Computed values

In4AsP3 [P-43m], interstitial W, an ordered alloy; hybrid DFT (HSE06); W–P nearest-neighbour bond length for charge +4 2.36 angstrom; W–P nearest-neighbour bond length for charge +3 2.40 angstrom; W–P nearest-neighbour bond length for charge +2 2.44 angstrom
zincblende indium monophosphide [F-43m], tungsten-for-indium substitution; DD-RSH-CAM; W–P nearest-neighbour bond length for charge +1 2.38 angstrom; displacement of W from the lattice site in charge state +1 0.05 angstrom; W–P nearest-neighbour bond length for charge 0 2.36 angstrom; displacement of W from the lattice site in charge state 0 0.02 angstrom